DFT results

crystal & case & functional & remark & segregation energy from the ninth atomic layer to the sixth atomic layer (negative if favourable) [eV] \\
\hline
clean Si(001)-2×1 at an in-plane strain of −3.0% & neutral Pb atom on Si's site, 2.22 nm² slab cell & RPBE//r2SCAN+rVV10 & r2SCAN+rVV10 missed its lab check & -0.05 \\